DFT results

Within AM05, Ca2SiGeO6 in Fm-3m ((1,1) superlattice) (remark: doubtful: it includes the strain energy of another functional's geometry) is found to have a formation energy from the elements of -2.6 eV per atom.

Within DFT (r2SCAN), SiGeS4 in Pc (2 + 2 superlattice) is found to have a formation energy from the elements of -0.6 eV per atom.